DFT results

When Sn3Si4Ge7 (space group R3m) (R3m order with 29% unlike pairs) is calculated with r2SCAN meta-GGA, the a is 4.095 Å, the lattice constant c is 70.46 Å, the mass density is 4.756 g cm⁻³ and the average distance from each atom to its closest neighbor is 2.458 Å. When rutile VO2 (space group P42/mnm) is calculated with r2SCAN meta-GGA, the a is 4.545 Å, the lattice constant c is 2.836 Å, the mass density is 4.702 g cm⁻³, the average distance from each atom to its closest neighbor is 1.913 Å, the shortest O–neighbor distance in the first coordination shell is 1.913 Å and the longest O bond length in the first coordination shell is 1.929 Å. Experiment gives VO2 (P42/mnm) a = 4.54 Å (rutile, X-ray diffraction) and a density of 4.65 g/cm³ (tetragonal, theoretical density). We ran HSE06 hybrid DFT on Te (space group P3121) and found that its a is 4.657 Å, its lattice constant c is 5.799 Å, its mass density is 5.837 g cm⁻³, its average distance from each atom to its closest neighbor is 2.794 Å, its shortest Te–neighbor distance in the first coordination shell is 2.794 Å and its longest Te bond length in the first coordination shell is 2.794 Å. Experimentally, it has a = 4.457, c = 5.929 Å (selenium type, hexagonal) and a density of 6.24 g/cm³ (hexagonal-rhombohedral, metallic). We ran r2SCAN meta-GGA on KLaAs (space group Imm2) and found that its a is 4.536 Å, its unit cell dimension b is 5.014 Å, its lattice constant c is 16.64 Å, its mass density is 4.440 g cm⁻³, its average distance from each atom to its closest neighbor is 3.123 Å and its shortest As–neighbor distance in the first coordination shell is 2.986 Å. We ran rVV10 on C4H24Cl2N8NiO8S4 (space group P-1) and found that its a is 7.967 Å, its unit cell dimension b is 8.559 Å, its lattice constant c is 8.715 Å, its mass density is 1.888 g cm⁻³ and its average distance from each atom to its closest neighbor is 1.223 Å. When RbRuS2 (space group C2/c) is calculated with r2SCAN meta-GGA, the a is 7.185 Å, the unit cell dimension b is 11.55 Å, the lattice constant c is 5.465 Å, the mass density is 3.969 g cm⁻³, the average distance from each atom to its closest neighbor is 2.538 Å and the lattice angle β of the conventional cell is 112.4 degrees. When Ni6AlTe2 (space group I4mm) is calculated with r2SCAN meta-GGA, the a is 3.703 Å, the lattice constant c is 18.81 Å, the mass density is 8.169 g cm⁻³, the average distance from each atom to its closest neighbor is 2.485 Å, the shortest Ni–neighbor distance in the first coordination shell is 2.467 Å and the longest Ni bond length in the first coordination shell is 2.697 Å. When Pb4Zn3Te7 (space group R3m) is calculated with DFT (PBEsol), the a is 4.282 Å, the lattice constant c is 75.26 Å, the mass density is 7.996 g cm⁻³ and the average distance from each atom to its closest neighbor is 3.004 Å.